First-principles data

| Formula | Space group | Case | Method | Remark | Result |
|---|---|---|---|---|---|
| A15 IrMo3 | - | substitutional Pb on the Ir site, 6.25% Pb substitution | r²SCAN | - | a-axis lattice constant 4.980 Å; average distance from the dopant site to its 12 nearest neighbors 2.855 Å; ΔV/V (per-atom volumes) 0.748 % |
| Ti5AlPb2 | I4/mcm | (100) surface, 10.6 Å film | PBEsol | - | density of states within about 0.2 eV of the Fermi energy 1.321 states/eV per atom |
| CoNiCuAl3 | P4mm | - | HSE06 | - | calculated band gap Eg 0.00 eV |
| Zn2HgS2Se | R3m, No. 160 | (11-20) facet, slab thickness = 9.8 Å | PBEsol | - | ionization potential 5.49 eV |
| ordered Mg0.25Cd0.75Se0.25Te0.75 | Pmm2, No. 25 | - | HSE06 | - | calculated width of the largest electronic gap close to EF 1.712 eV; calculated energy gap between occupied and unoccupied states 1.712 eV |
| TlMnAsI6 | P312 | (11-20) surface, 11.0 Å film | GAM | - | ionization potential 5.56 eV |
| ReCoSr2O6 | P2_1/c, No. 14 | neutral vacant Re site, simulation box of 40 atoms | r²SCAN | not the ground state; doubtful | total spin magnetic moment of the cell 15 μ_B |
| Ga9Ag3Sr | P-1, No. 2 | neutral vacant Ga site (site 4 of 5), simulation box of 26 atoms | LDA | doubtful: a label or description may not fit the structure that was computed | density of states within about 0.4 eV of the Fermi energy 0.331 states/eV per atom |
| Mo3W4 | R3m, No. 160 | (11-20) facet, slab thickness = 6.7 Å | HSE06 | - | density of states within about 0.2 eV of the Fermi energy 0.643 states/eV per atom |
| ordered Mg0.625Zn0.375 | P6_3/mcm, No. 193 | neutral H in an interstitial position, pure-element reservoirs, 32-atom supercell | HSE06 | doubtful: it includes the strain energy of another functional's geometry | defect formation energy 0.28 eV |
| AuEuAs | P6_3/mmc, No. 194 | (11-20) facet, slab thickness = 6.6 Å | PBEsol | - | magnetic moment per atom 2.30 Bohr magnetons per atom |
| LaYSc2O8 | Cm | - | LDA | - | electron effective mass 1.66 m₀ |